Simulation summary

cubic Zr7N8 in Fm-3m by PBEsol -> ΔEf -1.81 eV per atom
trigonal Cs2K4SeS2 in P-3m1 by HSE06 -> ΔEf -1.14 eV per atom
orthorhombic ordered RbInTe1.5Se0.5 in Fmm2 by r2SCAN+rVV10 -> ΔEf -0.94 eV per atom
TbBiCu2O2S2 in P4mm by HSE06 -> ΔEf -1.46 eV per atom
rhombohedral Li2Bi4Te in R-3m by r2SCAN+D4 -> ΔEf -0.41 eV per atom
cubic ordered InAs0.125P0.875 in F-43m by r2SCAN+rVV10 -> ΔEf -0.35 eV per atom
cubic MgZr6Ga in Fm-3m by r²SCAN -> ΔEf -0.15 eV per atom
orthorhombic FeAlB in Cmcm by r²SCAN -> ΔEf -0.18 eV per atom